DFT results

| crystal | symmetry | system | method | remark | substitution energy [eV] |
|---|---|---|---|---|---|
| In4P2AsSb | Cm | Se substituting for As (site 2 of 2), 1 in 6 | DFT (r2SCAN) | doubtful | 0.05 |
| Hf2SnSSe5 | P3m1 | Zr substituting for Sn, 1 in 4 | PET-OMat-S+D3(BJ) (machine-learned potential) | - | -2.38 |
| double perovskite Ba2YSbO6 | - | In on the Y site, substituted fraction x = 1/4 | DFT (r2SCAN) | - | 5.55 |
| tetragonal Cu2CdGeSe4 | - | Sn on the Cu site, substituted fraction x = 1/8 | DFT (r2SCAN) | - | 1.90 |
| delta′-NbN | P63/mmc | Ba on the Nb site, substituted fraction x = 1/24 | r2SCAN+rVV10 | - | 6.02 |
| In8N3As5 | I-4m2 | Te on the As site (site 2 of 2), substituted fraction x = 1/10 | PET-MAD-S 1.6 (machine-learned potential) | - | -0.01 |
| HfPtSi | Pnma | Fe on the Si site, substituted fraction x = 1/8 | MACE-MPA-0 (machine-learned potential) | - | 1.87 |
| Cs2SrSn2S4 | C2/m | Al substituting for Sn, 1 in 6 | DFT (PBEsol) | doubtful | -0.47 |